## ZrMo2Ni2B4 in Immm, no. 71
DFT-r2SCAN results
volume: 10 Å³ per atom